Simulation summary

crystal & system & method & remark & result \\
\hline
H:Si$_{0.5}$Ge$_{0.5}$(100)-2×1 with one terminal H on each of the two atoms of every dimer & recoil ejection of H from the surface, kick 50° from the outward normal at a random open azimuth to the H atom, which has 1 H-Ge bond to the surface and is outermost, 1.22 nm² cell at 0 K, one trajectory after a recoil of 4.046 eV & r2SCAN molecular dynamics & - & restoring force F acting on the recoiling H atom at 3.5 fs 2.19 eV/Å; restoring force F acting on the recoiling H atom at 10.19 fs 0.33 eV/Å; restoring force F acting on the recoiling H atom at 22.13 fs 0.06 eV/Å; restoring force F acting on the recoiling H atom at 38.02 fs 0.02 eV/Å; restoring force F acting on the recoiling H atom at 56.94 fs 0.02 eV/Å \\
amorphous HfO$_2$ slab, bare before 10.0 HF per nm² were added & recoil ejection of H from the surface, kick along the outward normal to the H atom, which has 1 H-F bond to the surface and lies 2.12 Å below the highest atom, 1.19 nm² cell at 0 K, one trajectory after a recoil of 7.709 eV & r2SCAN molecular dynamics & a learned potential made the glass & restoring force F acting on the recoiling H atom at 1.42 fs 2.13 eV/Å; restoring force F acting on the recoiling H atom at 2.96 fs 4.71 eV/Å; restoring force F acting on the recoiling H atom at 4.82 fs 4.80 eV/Å; restoring force F acting on the recoiling H atom at 7.19 fs 2.44 eV/Å; restoring force F acting on the recoiling H atom at 11.53 fs 0.78 eV/Å; restoring force F acting on the recoiling H atom at 18.55 fs 0.16 eV/Å \\